{"formula": "monoclinic In-Sn compound In2Sn", "sg": "C2/m", "case": "(001) surface plane, 13.0-Å-thick slab", "xc": "MS-B86bl", "remark": "doubtful", "density of states within about 0.2 eV of the Fermi energy [states/eV per atom]": 0.452}
{"formula": "InGa6As7", "sg": "Imm2", "case": "Sn substituting for As (site 4 of 4), 1 in 14", "xc": "r2SCAN", "ΔE_sub [eV]": 1.75}
{"formula": "cubic lead silicide (Pb2Si)", "sg": "Fm-3m", "xc": "HSE06", "calculated band gap [eV]": 0.00}
{"formula": "Y2RuCo", "sg": "Fm-3m", "xc": "PBEsol", "E_form [eV atom⁻¹]": -0.17}
{"formula": "double perovskite Ba2LuIrO6", "case": "platinum on the iridium site (Pt_Ir), substitution level 1/4", "xc": "r2SCAN", "cell length a [angstrom]": 8.290, "mean dopant-site bond length (CN = 6) [angstrom]": 2.014, "lattice volume change on a per-atom basis [%]": 0.200}
{"formula": "tetragonal Sr-Zn-In compound Sr4ZnIn3", "sg": "P4/mmm", "xc": "PBEsol", "density of states within about 0.2 eV of the Fermi energy [states/eV per atom]": 0.661}
{"formula": "hexagonal silver gold aluminum oxide (AgAuAl2O4)", "sg": "P-6m2", "case": "neutral gold-site vacancy (V_Au), 32-atom host supercell", "xc": "r2SCAN", "mean outward displacement of first-shell atoms from the defect site [angstrom]": 0.014, "largest atomic shift in the host crystal [angstrom]": 0.067}
{"formula": "rhombohedral scandium(III) telluride", "sg": "R-3c", "xc": "SCAN", "remark": "doubtful: it includes the strain energy of another functional's geometry", "E_form [eV atom⁻¹]": -1.34}